| Compound | Space group | Theory | Average DOS within approximately ±0.4 eV of the Fermi level [states/eV per atom] |
|---|---|---|---|
| AlRh$_5$Mg$_2$B$_2$ | P4/mbm, #127 | HSE03 | 0.218 |